At the PBE level, Ba3ClF5 (No. 11) shows a volume of 20 Å³/atom.
At the r²SCAN level, CaPbLa2O6 (P21/c) shows a mass of O2 liberated in step 1 per unit mass of starting material of 1.3 %.
According to PET-MAD, harmonic (on a structure that the potential relaxed and DFT didn't), ZrCo2Si2 (I4/mmm) has a wavenumber of the lowest-lying q = 0 optical phonon computed with an ML potential (negative for an unstable mode) of 169 cm^-1, a ML-potential frequency of the top Gamma-point phonon excluding the LO shift of 507 cm^-1, a lowest cell-doubling zone-boundary phonon frequency (MLIP, imaginary modes shown as negative) of 120 cm^-1, a frequency of the most unstable phonon mode with a machine-learned interatomic potential (negative, or 0 if all modes are stable) of 0 cm^-1, a highest phonon wavenumber calculated with a machine-learning force field of 507 cm^-1 and a ⟨ωph⟩ (ML potential) of 278 cm^-1.
According to PBE, ReBe2 (No. 194) has a D_calc of 11.48 g cm⁻³, an energy relative to the most stable decomposition products of -241 meV per atom, an E_coh of 5.47 eV per atom and a DOS at the Fermi level of 0.35 per eV per atom. In experiments on ReBe2 (P63/mmc), the density is 11.632 g/cm³ (X-ray density).